Simulation summary

## C49-TiSi2(021), Si-terminated, with one Si at 5.1 Å depth replaced by Mg, axes a < c < b
rev-vdW-DF2 results
remark: the real surface would probably be partly covered by its own adatoms
height of the magnesium atom over the uppermost atoms of the pristine surface: -5.08 angstrom
displacement Δr of Mg from its nominal lattice site: 0.03 angstrom
minimum Mg–Si interatomic distance: 2.59 angstrom
minimum Mg–Ti interatomic distance: 2.74 angstrom
Bader charge on Mg: 1.43 e
greatest distance moved by a host atom: 0.13 angstrom